Computed values

r2SCAN molecular dynamics predicts that the recoil ejection of H from the surface of initially bare Ge(100), with buckled dimers (p(2×2)), then modified (added HF: 1.6 per nm²) (kick along the outward normal to the H atom, which has 1 H-Ge bond to the surface and lies 0.15 Å below the highest atom, 1.28 nm² cell at 0 K, one trajectory after a recoil of 3.278 eV) has a kinetic energy of H along the surface normal at t = 2.28 fs of 2.24 eV, a kinetic energy of H along the surface normal at t = 5.35 fs of 0.94 eV, a kinetic energy of H along the surface normal at t = 9.99 fs of 0.42 eV and a kinetic energy of H along the surface normal at t = 16.62 fs of 0.21 eV.